First-principles data

1. LaCuO3 (lanthanum copper oxide) [P2_1/c]: HISS calculated Eg^dir 3.443 eV, hole effective mass mh* harmonically averaged over directions 1.930 m_0
2. CaMgF4 (calcium magnesium fluoride), (001) thin film, roughly 8 angstroms thick, using the ordered phase's crystallographic axes: HSEsol calculated Eg^dir 8.034 eV